Computed values

Bi$_8$Ga$_{14}$TiRuO$_{36}$ (space group P2)
functional: r2SCANh
ΔH$_f$: -1.84 eV atom⁻¹

SrPdIn$_2$(130) surface (space group Cmcm)
functional: r²SCAN
surface energy per unit area: 0.74 J/m2

Al$_5$Si$_{18}$C$_{20}$PN$_4$ (space group Pm)
functional: r²SCAN
shear modulus μ: 182 GPa
modulus of elasticity: 428 GPa

MoGaGe (space group P6$_1$22)
functional: r²SCAN
atomic volume: 15.0 Å3/atom